r²SCAN+rVV10 predicts that tetragonal BaPtGa<sub>3</sub> (space group #107) has a width of the photon-energy interval showing hyperbolic behaviour of 0.00 eV, a CIELAB chroma of 13, a CIE L* of 85, an a* of -3, a b* of 13 and a smallest principal plasma frequency ħω_p of 4.16 eV.
r²SCAN+rVV10 predicts that orthorhombic lithium aluminum disulfide (space group #33) (remark: without LO-TO splitting) has an ω<sub>max</sub>(Γ) of 477 cm⁻¹.